1. wurtzite AlN in P63mc, Ca on Al's site next to Hf on Al's site, charge +1, spin 1/2, about C1 symmetry, nucleus: Al with 4 N at 1.85 to 1.90 Å, 1.9 Å from the atom with the most spin, the lower in isotropic coupling's size of 2 such: r2SCAN on HSE06 geometries (remark: the isotropic part lacks core polarization) isotropic ²⁷Al HFCC -25.4 MHz, b(²⁷Al) = (A$_{∥}$ − A$_{iso}$)/2 0.50 MHz
2. alpha-alumina, carbon–copper defect pair (C$_{\mathrm{O}}$–Cu$_{\mathrm{i}}$), charge +1, spin 1, about C1 symmetry, nucleus: Al with 5 O at 1.84 to 2.10 Å and 1 C at 1.97 Å, 1.97 Å from the atom with the most spin: HSE06 (remark: the isotropic part lacks core polarization) isotropic ²⁷Al HFCC 14.7 MHz, b(²⁷Al) = (A$_{∥}$ − A$_{iso}$)/2 3.45 MHz